At the PBEsol level, Hf$_2$KLaO$_6$ (space group Amm2) (at p = 4 GPa) shows a calculated E$_g$ (direct) of 3.673 eV.